Simulation summary

Crystal	Method	Remark	Result
Cu/W(211) (single adatom)	RPBE	the same calculation in r2SCAN+rVV10 missed its lab check on barriers	hopping diffusion barrier in the easiest direction 0.296 eV; hopping diffusion barrier in the second easiest direction 0.675 eV
a single Ru adatom on two layers of pseudomorphic Nb on Mo(110)	DFT (PBEsol)	not checked against measurements; the added element's arrangement is assumed	hopping diffusion barrier in the easiest direction 0.444 eV
single Mo adatom on Ru(0001) with Pt in a quarter of its top layer	RPBE	not checked against measurements; the added element's arrangement is assumed	hopping diffusion barrier in the easiest direction 1.090 eV
a single Ir adatom on Ag(111)	RPBE	the same calculation in r2SCAN+rVV10 missed its lab check on barriers	hopping diffusion barrier in the easiest direction 0.005 eV
single Os adatom on monolayer MoS₂	rev-vdW-DF2	the same calculation in r2SCAN+rVV10 missed its lab check on barriers	hopping diffusion barrier in the easiest direction 1.427 eV
a single Mo adatom on one layer of pseudomorphic Ru on Ta(110)	RPBE	not checked against measurements; a lower route may have been missed; the adatom is metastable, as it's lower once it enters or rearranges the surface; it may sink or react before it hops; the clean slab's structure differs between functionals; the added element's arrangement is assumed	hopping diffusion barrier in the easiest direction 0.505 eV; hopping diffusion barrier in the second easiest direction 0.505 eV
F/Ti(0001) (single adatom)	r²SCAN+rVV10	this method missed its lab check on barriers	hopping diffusion barrier in the easiest direction 0.449 eV
a single Ir adatom on Co(0001) under 3% of biaxial tension	RPBE	not checked against measurements	hopping diffusion barrier in the easiest direction 0.153 eV